r2SCAN meta-GGA gives the (001) face of orthorhombic Ca3ReN3 (Cmcm, no. 63) a workfunction of 2.81 eV.
r2SCAN meta-GGA predicts that the (10-10) face of trigonal Pd2In2Ga (P-3m1, no. 164) has a workfunction of 4.35 eV.
r2SCAN meta-GGA gives the (102) face of tetragonal BiSc2O2 (I4/mmm, no. 139) a workfunction of 3.61 eV.
r2SCAN+rVV10 predicts that the (30-31) face of hexagonal YRu3B2 (P6/mmm, no. 191) has a workfunction of 4.13 eV.
r2SCAN meta-GGA predicts that the (01-15) face of trigonal Mg6SnO3 (P-3m1, no. 164) has a workfunction of 3.12 eV.
r2SCAN meta-GGA gives the (001) face of tetragonal La5AuTe4 (I4/m, no. 87) a workfunction of 2.91 eV.
DFT (PBEsol) predicts that the (10-14) surface of CrB2 (R-3m) (no spin) has a workfunction of 5.03 eV. Measurements on CrB2 (P6/mmm) find a work function of 3.36 eV (thermionic constant term, thermionic emission).
r2SCAN meta-GGA predicts that the (011) face of orthorhombic KHg2 (Imma, no. 74) has a workfunction of 2.47 eV.
r2SCAN meta-GGA gives the (100) surface of SrRh2Sb2 (P4/nmm) a workfunction of 3.88 eV.
r2SCAN meta-GGA gives the (100) face of tetragonal PdPtHg2 (I4/mmm, no. 139) a workfunction of 4.59 eV.
r2SCAN meta-GGA gives the (201) face of cubic Nb6RhAl (Pm-3, no. 200) a workfunction of 4.07 eV.
r2SCAN meta-GGA predicts that the (101) surface of Fe3Ni3B2 (P21) has a workfunction of 4.56 eV.
r2SCAN meta-GGA gives the (230) face of orthorhombic Y3NiRh2 (Pnma, no. 62) (no spin) a workfunction of 3.48 eV.
r2SCAN meta-GGA gives the (012) surface of YMg3Rh (P21/m) a workfunction of 3.41 eV.
r2SCAN meta-GGA gives the (110) face of cubic Ru2HfSi (Fm-3m, no. 225) a workfunction of 4.18 eV.
r2SCAN+rVV10 predicts that the (0001) surface of Li2Pd (R-3m) has a workfunction of 3.62 eV.
r2SCAN meta-GGA gives the (10-1) face of monoclinic Mn2GeSi (P21, no. 4) a workfunction of 4.82 eV.
r2SCAN+rVV10 gives the (017) face of orthorhombic Cs2In2Sb2I (Immm, no. 71) a workfunction of 3.53 eV.
r2SCAN+rVV10 gives the (170) face of orthorhombic YPdSi2 (Cmcm, no. 63) a workfunction of 4.26 eV.
r2SCAN meta-GGA gives the (114) surface of HfCuSi (I4/mmm) a workfunction of 3.95 eV.
r2SCAN meta-GGA gives the (110) surface of Heusler Co2MnSi (Fm-3m) a workfunction of 4.71 eV.
r2SCAN meta-GGA predicts that the (10-10) surface of ZrNb6 (R-3) has a workfunction of 4.18 eV.
r2SCAN meta-GGA gives the (114) face of tetragonal NiCu3Be4 (I4/mmm, no. 139) (no spin) a workfunction of 5.12 eV.
r2SCAN meta-GGA gives the (10-13) face of hexagonal Hf2B2C (P63/mmc, no. 194) a workfunction of 4.40 eV.